[r2SCAN meta-GGA] rhombohedral Ti5Zn2C3 (R-3m): nearest neighbours (Ti–C) = 2.07 Å, nearest neighbours (Ti–Zn) = 2.86 Å
[r2SCAN meta-GGA] tetragonal Au5Zn4Al (P4/mmm): nearest neighbours (Au–Al) = 2.72 Å, nearest neighbours (Au–Zn) = 2.72 Å
[r2SCAN meta-GGA] Sc4Ru2CuIn (R-3m): nearest neighbours (Sc–Cu) = 2.71 Å, nearest neighbours (Sc–Ru) = 2.76 Å, nearest neighbours (Sc–In) = 2.90 Å
[r²SCAN+U] orthorhombic CrVO5 (Pnma): nearest neighbours (V–O) = 1.62 Å, nearest neighbours (Cr–O) = 1.63 Å
[r2SCAN meta-GGA] Hg3Tl (Pm-3m): nearest neighbours (Hg–Hg) = 3.38 Å, nearest neighbours (Hg–Tl) = 3.38 Å
[r2SCAN meta-GGA] orthorhombic Y3Ir4P4 (Immm): nearest neighbours (Ir–P) = 2.29 Å, nearest neighbours (Y–Ir) = 3.00 Å, nearest neighbours (Y–P) = 3.02 Å
[r²SCAN+rVV10] trigonal NaLiPuCl6 (P-31c): nearest neighbours (Li–Cl) = 2.56 Å, nearest neighbours (Pu–Cl) = 2.60 Å, nearest neighbours (Na–Cl) = 2.79 Å
[r2SCAN meta-GGA] monoclinic LiVMoO6 (Cm): nearest neighbours (V–O) = 1.62 Å, nearest neighbours (Mo–O) = 1.70 Å, nearest neighbours (Li–O) = 2.00 Å